First-principles data

| crystal | system | functional | remark | result |
|---|---|---|---|---|
| rearranged form of bare monoclinic HfO2(001), then modified (added HCl: 11.4 per nm²) | recoil ejection of H2O from the surface, kick along the outward normal to the group H2O as a whole, which has 1 O-Hf bond to the surface and whose O lies 2.31 Å below the highest atom, 1.06 nm² cell at 0 K, one trajectory after a recoil of 1.796 eV | r²SCAN molecular dynamics | may be off, as the trajectory didn't conserve energy well | force pulling the H2O back (at 161.8 fs) 0.06 eV/Å |
| rearranged amorphous SiO2 with free OH, then modified by adding 2.8 HCl per nm² | recoil ejection of H2O from the surface, kick along the outward normal to the group H2O as a whole, which has no covalent bonds to the surface and whose O lies 0.83 Å below the highest atom, 1.45 nm² cell at 0 K, one trajectory after a recoil of 1.018 eV | r²SCAN molecular dynamics | may be off, as the trajectory didn't conserve energy well; a learned potential made the glass | force pulling the H2O back (at 16.3 fs) 0.16 eV/Å; force pulling the H2O back (at 32.8 fs) 0.12 eV/Å; force pulling the H2O back (at 49.3 fs) 0.22 eV/Å; force pulling the H2O back (at 68.8 fs) 0.18 eV/Å; force pulling the H2O back (at 88.3 fs) 0.20 eV/Å; force pulling the H2O back (at 109.3 fs) 0.23 eV/Å |